amorphous InGaZnO4, O atom (bonded to 1 In and 2 Ga; 3.00 Å from the defect) at an O vacancy holding one H (charge +1; as H on metal; the missing O was bonded to 2 In and 1 Ga; nearest metals Ga at 1.9 Å, In at 2.1 Å, In at 2.7 Å, In at 3.5 Å and In at 3.6 Å) by r²SCAN (remark: not checked against measurements; a learned potential made the glass; without the cell's charged background, about 0.2 eV higher per unit of positive charge; with the core hole its sign may differ) => initial-state O 1s binding-energy shift (relative to its element's mean in the defect-free film) 0.35 eV, initial-state O 1s binding-energy shift (relative to the same atom without the defect) 0.11 eV